DFT results

crystal; symmetry; functional; CIELAB lightness; redness (a*); color parameter b*; CIELAB chroma
ScNiAuIn; F-43m; r2SCAN meta-GGA; 73; 4; 7; 8
Y6PtZn5; Cmmm; r2SCAN meta-GGA; 75; -1; 3; 3
Sc₅Zn₂Bi; I4/mcm; r2SCAN meta-GGA; 71; 3; 3; 4
Ag₄TeS₄; I4/m; r2SCAN meta-GGA; 57; 1; -3; 3